Crystal & Space group & Case & Functional & Remark & Result \\
\hline
α-Al2O3 & R-3c & Hf on Al's site next to interstitial H, in its lowest form at each charge & DD-r2SCAN & the pair may not be bound; not checked against measurements & trap level Et − Ev (0/2+) 5.32 eV; ∂(ε(+2/0) − E_VBM)/∂P -11 meV/GPa; d[EC − ε(+2/0)]/dP 61 meV/GPa \\
reaction NiCl2* + SiCl3* → NiCl* + SiCl4* on Ni/Si-terminated NiSi(010) (axes b < a < c) & - & - & r2SCAN+rVV10//rev-vdW-DF2 & this method puts whole depositions too far uphill & ΔEr (each adsorbed species calculated separately) 0.83 eV \\
ordered In₀.₂₅Al₀.₇₅P & P4̄3m & fluorine substitutional on phosphorus, alloy with an ordered atomic arrangement & r2SCAN with HSE06 band edges & a further charge may be stable & most positive stable charge 2 e; lowest thermodynamically stable charge state 0.00 e \\
gas-phase reaction MoO2(acac)2 + SiH3NHSiH3 → MoO2(N(SiH3)2)(acac) + Hacac & - & second reactant: a molecular model of an imide bridge; surface modeled: silicon nitride; Hacac: acetylacetone (enol), acac: acetylacetonate & PBE0-D3(BJ)//ωB97X-D3(BJ) & not checked against measurements & heat of reaction ΔH at 298 K 37.4 kJ/mol \\
reaction Ru(Me-amd)2(CO)2* → Ru(Me-amd)(CO)2* + Me-amd* on Ru(0001) precovered with 10.1 H per nm² & - & 1.59 nm² cell, Me-amd: N,N'-dimethylacetamidinate & r2SCAN+rVV10//rev-vdW-DF2 & the same calculation in rev-vdW-DF2 missed its lab check on clean surfaces' barriers; the search may have missed a lower arrangement of the layer & barrier height from the adsorbed reactant to the transition state 0.46 eV; energy of the activated complex relative to the reactant in the gas phase -3.93 eV \\
hafnium disulfide & P3̄m1 & 1T polytype, uniaxial tension along [21̄1̄0], all other stress components relaxed & optB88-vdW & past the first instability in r2SCAN+rVV10 & true tensile stress σ at ε = 15% 14.1 GPa; true tensile stress σ at ε = 17.5% 15.7 GPa; true tensile stress σ at ε = 20% 17.0 GPa; true tensile stress σ at ε = 22.5% 18.1 GPa; true tensile stress σ at ε = 23.8% 18.5 GPa; true tensile stress σ at ε = 24.6% 18.6 GPa \\
clean Co(0001) & - & C atom (bonded to 3 H and C; one of 2 alike) of intact adsorbed iPrOH, surface concentration Γ = 1.19 nm⁻² & RPBE ΔSCF on r2SCAN+rVV10 geometries & not checked against measurements; the hole is probably overscreened in this small cell & core-level C 1s binding-energy shift (relative to C bonded to 3 H and C in gaseous iPrOH, a mean over 2 such atoms, after adding the adsorbate-free surface's work function) -0.95 eV \\
gas-phase TS for protolytic formation of Ga(C₂H₅)₂(CH₃S) from Ga(C₂H₅)₃ and CH₃SH with release of C₂H₆ & - & singlet-state reaction & ωB97X-D3(BJ) & - & absolute value of the imaginary frequency 1244 cm-1; bond length d_Ga–H of the additional bond between the two reacting species 1.85 Å; Ga–H Mayer BO (additional inter-reactant bond) 0.13; Hirshfeld charge of the first reactant fragment -0.01 e \\
organosilicate glass (SiCOH) with one methyl group to three Si & - & - & HSE06 on r2SCAN+rVV10 cells & the glass is a bond-switching model & theoretical E_LUMO − E_HOMO, including tail states 7.25 eV \\
cobalt disilicide & Fm3̄m & cubic fluorite phase, [211] tensile loading, zero lateral and shear stresses & GGA-PBEsol & not checked against measurements; in r2SCAN an instability sets in before the peak & engineering strain corresponding to the ideal tensile strength 25 % \\
hydroxyl-terminated monoclinic HfO₂(1̄11) with 2.3 terminal and 2.3 bridged OH per nm² & - & band of the O-H stretch of OH bonded to Hf (one mode per cell) at the reacting site before the step O-H* + SiCl4 → O-SiCl3* + HCl, 1.3 nm² per periodic cell & rev-vdW-DF2 & - & mean length of the bonds involved in the stretch 0.972 Å \\
wurtzite GaN with Be on 8.33% of the cation sites and Ti on 8.33% of the cation sites & - & stress-free, one quasi-random Ga40Be4Ti4N48 cell, uniform polarization reversal through the layered hexagonal structure & r2SCAN+rVV10 & not checked against measurements & ferroelectric switching barrier 373.2 meV per formula unit; energy of the switched state relative to the initial state, with the dopant sites unchanged -2.1 meV per formula unit; ferroelectric polarization Ps along c, half of the total reversal 2P_s 134.3 μC/cm² \\
4H-silicon carbide & - & vacant C lattice site, 4H, C(k) site, q = +2 & r2SCAN + T-matrix & not checked against measurements; the defect's scattering is probably a little low; a charged defect's resonance can depend on the cell's size; a lower structure may have been missed; this charge state may not be the stable one & lowest resonant phonon-scattering frequency, sharp or broad, from the scattering phase shifts 5.0 THz \\
Si vacancy with added H near the interface of HfSiO₄ on Si(001) & - & at a depth of 3.1 Å in Si, measured from interface 1 between its upper (001) face and HfSiO₄ & HSE & one site in one model; one charge is only metastable; the defect moves or rebonds away from this site; its rebonding leaves an atom further out short of a bond; its depth differs with its charge; this method missed its lab check & thermodynamic charge-state transition energy (+3/+2) from the top of the silicon valence band -0.25 eV; thermodynamic charge-state transition energy (+3/+1) from the top of the silicon valence band -0.30 eV; thermodynamic charge-state transition energy (+2/+1) from the top of the silicon valence band -0.34 eV \\
Ge–O bond cleavage in Ge(OH)-OGeOH (a cluster model of GeO) by HCl in aqueous solution & - & with 3 extra water molecules treated explicitly, 1 mol L⁻¹ preassembled etchant, via an associative pathway & ωB97M-V/SMD//B3LYP-D4 & this method missed its lab check & Gibbs free energy barrier at 25 °C (largest rise from the reactants or any preceding minimum) 22.3 kJ/mol; log10 of the Eyring rate constant per bond (s⁻¹) at 25 °C and 1 M preassociated etchant 8.9 \\
otherwise hydrogen-covered silicon (110) face & - & band of the Si-H stretch of SiH bonded to Ge and two Si (one mode per cell) at the reacting site after the step GeH4(g) → GeH3* + H* (at two bonded surface atoms (bare Ge and bare Ge)), 1.3 nm² per periodic cell & r2SCAN+rVV10 & the product may have lower forms & mean length of the bonds involved in the stretch 1.494 Å; Cartesian spring constant between the bonded atoms along the internuclear axis 15.9 eV/Å² \\
amorphous phase of Si₂N₂O & - & reaction Si-N + HCl → Si-Cl + H-N of one molecule with one Si-N bond, for one 1.87 Å bond chosen to give a low-energy product, with 1 O plus 3 N around the Si under attack and 3 Si around the leaving N, at 89° and 153° to the bond & rev-vdW-DF2 on r2SCAN+rVV10 geometries & barely checked against measurements; a learned potential made the glass; probably about 0.2 eV too low, to judge by coupled cluster on molecules & TS energy (relative to the isolated molecule and bare glass) 1.48 eV; barrier height from the molecule's lowest-energy configuration adjacent to the bond 1.26 eV \\
non-crystalline SiO₂ having 1.4 free OH groups per nm² of surface & - & one impact of a neutral 50 eV Ar atom, incident at 55° from the normal, on a line that passes 1.36 Å from O 3.6 Å below the top and 1.60 Å from O 4.2 Å below the top, slab at 0 K & r²SCAN & not checked against measurements; a longer run might end differently; one trajectory, not a mean; a learned potential made the glass & residual energy change of the relaxed slab with the Ar and everything it emitted, at rest, versus the pristine slab and the isolated projectile 5.15 eV \\
bare WC(0001), ending in W & - & ordered monolayer of the amine C8H19N (R-NH2 → RNH2*, R = octyl), 3.9 molecules/nm², 2 per cell & r2SCAN+rVV10 on rev-vdW-DF2 geometries & this kind of calculation missed its lab check; such changes were mostly too negative & work function shift ΔΦ on coating -2.67 eV \\
amorphous In-Ga-Zn-O (In:Ga:Zn = 4:1:1) & - & O atom (neighbours Zn at 1.97 Å (which has 5 O), In at 2.05 Å (5 O), In at 2.13 Å (6 O)), no defects, quench #7, broadening = 1 eV, energy calibrated to expt. ZnO peak & r2SCAN with half a core hole & not checked against measurements; a learned potential made the glass & cross section at the 1st of 2 maxima in the O K-edge NEXAFS spectrum 1.04 Mb; σ_abs at O K-edge peak 2 of 2 0.82 Mb \\
amorphous Ga-Zn oxide (Ga:Zn = 1:5) & - & O atom (bonded to 1 Ga and 2 Zn at 1.81 to 1.93 Å), defect-free, quenched sample 5 & r2SCAN with semicore states & such values missed their lab check; a learned potential made the glass & ¹⁷O quadrupole coupling constant (C_Q) 3.95 MHz \\
Si(001)–Al₂O₃ interface & - & O atom (bonded to 1 P at 1.65 Å and 1 Si at 1.67 Å with an angle of 158°; bonded to the added P; 0.1 Å into the Si from the interface) at a Si dangling bond (backed by two Si and one O) with P in place of the Si (charge 0; 0.5 Å into the Si from the interface) in a stack & r2SCAN ΔSCF on HSE06 geometries & atoms' shifts narrowly missed their lab check; one small model of the interface & XPS binding-energy shift of O 1s from the same atom's defect-free value 0.13 eV \\
short-circuited Pd/o-HfO₂/Pd heterostructure (polar Pca2_1 phase, all layers (111)-oriented) & - & 6 cation planes thick, fcc Pd strained to fit the film, abrupt single-domain model, polarization counted from cubic fluorite, at the interface that the polarization points toward & r2SCAN+rVV10 & not checked against measurements & distance along the interface normal from the film's last cations to the 1st electrode layer 2.73 Å; corrugation of the electrode plane nearest the film 0.28 Å; QTAIM charge per unit area on the closer half of the electrode -1.23 e/nm²; ⟨q_Bader⟩ of the film's outermost O atoms -1.25 e; maximum O–cation rumpling at the film's termination (positive for O outward) 0.81 Å \\
C & Fd-3m & Al on C's site next to Al on C's site, in its lowest form at each charge & HSE & - & ε(+1/0) − E_VBM at ΔV/V = -1.5% (hydrostatic) 0.549 eV; ε(+1/0) − E_VBM at ΔV/V = +1.5% (hydrostatic) 0.521 eV; charge transition level ε(+1/0) relative to the VBM at -2% biaxial strain in the (001) plane, most favorable defect orientation 0.531 eV; charge transition level ε(+1/0) relative to the VBM at +2% biaxial strain in the (001) plane, most favorable defect orientation 0.328 eV; Fermi level above EV at which the stable charge state changes between +1 and 0, for the lowest-energy defect orientation at -1% strain under uniaxial stress along [110] 0.474 eV; Fermi level above EV at which the stable charge state changes between +1 and 0, for the lowest-energy defect orientation at +1% strain under uniaxial stress along [110] 0.492 eV \\